Calculated properties

Formula, System, Theory, Dipole moment (1.2 Å apart) [D], Dipole moment (1.3 Å apart) [D], Dipole moment (1.4 Å apart) [D], Dipole moment (1.5 Å apart) [D], Dipole moment (1.6 Å apart) [D], Dipole moment (1.8 Å apart) [D]
isolated neutral Ne–Pb atom pair, "lowest state identified, negative values mean the lead end is negative", scalar-relativistic r2SCAN, -4.21, -3.82, -3.49, -3.17, -2.85, -2.21